| crystal | symmetry | theory | result |
|---|---|---|---|
| D022 Pd3Ta | - | PBEsol+DMFT | largest persistent d-electron local moment in the paramagnet 0.019 μ_B; instantaneous d-shell moment (maximum over sites) 0.771 μ_B; mass enhancement factor 1.014 |
| AlRhZrSr | F-43m | PBEsol | lowest zone-centre optic mode frequency (negative when imaginary) 124.2 cm⁻¹ |
| chalcopyrite CdSiSb2 | - | r²SCAN | ρ_calc 5.255 g/cm³; mean nearest-neighbour (NN) spacing 2.652 Å; lattice parameter a 6.347 Å; unit cell dimension c 12.05 Å; average of the 4 shortest interatomic distances from the Sb site 2.707 Å |
| TaLa2NaO6 | R3 | PBEsol | ΔEf -3.1 eV atom⁻¹ |